First-principles data

Compound & Space group & System & Functional & Remark & Initial slope dρ_H/dB of the ordinary Hall resistivity for B ∥ a at 295 K (negative if electron-like) [×10⁻¹⁰ m³/C] & low-field ordinary Hall constant at 295 K for a field applied along the b direction (positive if hole-like) [×10⁻¹⁰ m³/C] & Initial slope dρ_H/dB of the ordinary Hall resistivity at 295 K for B ∥ c (negative if electron-like) [×10⁻¹⁰ m³/C] & Ordinary Hall coefficient R$_{0}$ in the weak-field limit at 295 K, averaged over directions (negative for electron-like carriers) [×10⁻¹⁰ m³/C] \\
\hline
MoHfSi & Pnma & at the r2SCAN equilibrium geometry, lattice constants ordered b < a < c & r2SCAN + Boltzmann transport with a constant relaxation time & this method missed its lab check on Hall coefficients for a constant mean free path; a component's sign depends on the scattering that is assumed & -1.81 & -6.82 & 1.81 & -2.27 \\